Q: What does DFT (r2SCAN) give for strontium pyroniobate (Imma)?
A: The E_form is -3.2 eV/atom.

Task: estimate the RPBE result for a (101) slab of DyNiSi (Pnma).
Answer: energy of oxygen adsorption with the revised Perdew–Burke–Ernzerhof (RPBE) functional -1.63 eV

Task: estimate the DFT-PBEsol result for Ga₃InAs₃Sb/Ge with a cation-terminated interface at +1% strain.
Answer: magnitude of ε_barrier 2.50 %

Task: estimate the DFT (r2SCAN) result for CuBSeS (Pna21).
Answer: total magnetic moment per atom 0.0 μB/atom

Task: estimate the DFT (r2SCAN) result for strontium metatantalate (P3̄1m).
Answer: E_form -3.3 eV/atom

Q: What does DFT (r2SCAN) give for LaEuN₂ (R3̄m)?
A: The E_form is -1.3 eV/atom.

Task: estimate the DFT-PBE result for CaAu (Cmcm).
Answer: E_form -0.8 eV/atom

Task: estimate the VASP (PBEsol with hybrid band edges) result for CuGaO2, doped with 10^18.5 cm⁻³ Li, grown at 900 °C with anion share 0.7 and copper share 1.
Answer: base-10 logarithm of the compensating charge per cubic centimeter 18.54

Task: estimate the DFT code (PBEsol) result for Si: silicon with 3 P added and 4 Si removed, in charge state +1, structure 8b0b0e.
Answer: E_rel (start = 0) 0.27 eV

Task: estimate the DFT (r2SCAN) result for CaMg2Al6O12 (P-6).
Answer: crystal density 3.96 g/cm^3, formation energy ΔE_cp relative to the most competing phases 64 meV per atom and E_coh 6.13 eV/atom

Task: estimate the optB86b-vdW result for NbWSeS₃ (Pm).
Answer: E_form -0.9 eV/atom

Task: estimate the DFT code (PBEsol) result for AlN: AlN with 1 Ge added, and 1 Al and 2 N removed, in charge state −1, structure f6050c.
Answer: E_rel (start = 0) -1.60 eV

Task: estimate the RPBE result for a (010) slab of PaRuSi₂ (Cmcm).
Answer: energy of hydrogen adsorption with the revised Perdew–Burke–Ernzerhof (RPBE) functional -0.15 eV, E_ads of CO (RPBE) -0.61 eV and RPBE adsorption energy of H relative to that of CO 0.46 eV

Task: estimate the hybrid DFT (HSE06) result for CsSi3P3 (P2/m).
Answer: computed E_g^dir 1.97 eV

Task: estimate the VASP (HSE06 on PBE+U geometries) result for Al₆Ga₃₀N₃₆:Sb.
Answer: defect level (VBM = 0) 1.304 eV, hole capture barrier 0.666 eV, photoluminescence (PL) transition energy 1.98 eV and radiative electron capture coefficient 2.18 10⁻¹³ cm³/s

Task: estimate the DFT code (r2SCAN) result for germanium–silicon with 50% silicon content, grown at 900 °C and doped with gallium to 10^19.35 atoms/cm³.
Answer: log10 hole carrier concentration (cm-3) 19.35 and μ − μ_sat -0.591 eV

Task: estimate the r2SCAN+rVV10 result for PbSnF8 (Cmmm).
Answer: self-trapping energy E_ST of a hole 1.45 eV and hole polaron level depth (ε_pol − E_VBM) 3.23 eV

Q: What does DFT (r2SCAN) give for a (112̄0) slab of Ba₃Pd₂Tl (P3̄m1)?
A: The surface energy is 0.4 J m⁻².

Task: estimate the DFT (r2SCAN) result for chalcopyrite CuBS₂.
Answer: total magnetic moment per atom 0.0 μB/atom

Q: What does DFT (r2SCAN) give for Ca₂BiVO₆ (Cmc2₁)?
A: The volume per atom is 15 Å³ per atom.

Q: What does r2SCAN+rVV10 give for a (110) slab of AuInGa (F4̄3m)?
A: The surface energy is 0.9 J m⁻².

Q: What does DFT (r2SCAN) give for hafnium germanate (I4₁/a)?
A: The donor level depth E_C − E_D (hydrogenic model) is 79.51 meV, the effective donor Bohr radius a_D is 5.6 angstrom and the static relative permittivity ε_r screening a point charge is 16.1.

Task: estimate the a learned potential, on a structure that the potential relaxed and DFT didn't result for ZrOs₂Zn (Fm3̄m).
Answer: MLIP-relaxed volume (no DFT relaxation) 15.56 Å³ per atom, ΔE_f with both energy and relaxation from an ML potential instead of DFT -0.031 eV/atom and ΔE_MLIP vs. competing phases (MLIP-relaxed, not DFT-relaxed) 300 meV per atom

Q: What does VASP (PBEsol) give for a doped diamond (C) sample (dopant B, dopant density 10^19/cm³, growth temp. 1400 °C) (remark: an upper limit)?
A: The base-10 logarithm of the compensating charge per cubic centimeter is 12.